| Compound | Space group | Functional | Remark | Result | experiment |
|---|---|---|---|---|---|
| orthorhombic V2O5 | Pnma | r²SCAN and r²SCAN+rVV10 | - | static dielectric constant 7.3 | V2O5 (Pmmn): static permittivity 13.84 |
| hexagonal LuGaO3 | P6_3cm | DFT-r2SCAN | signs depend on the cell's orientation | piezoelectric strain coefficient (d15) 0.7 pC/N; piezoelectric strain coefficient (d31) 0.2 pC/N; piezoelectric strain coefficient (d33) -0.5 pC/N | - |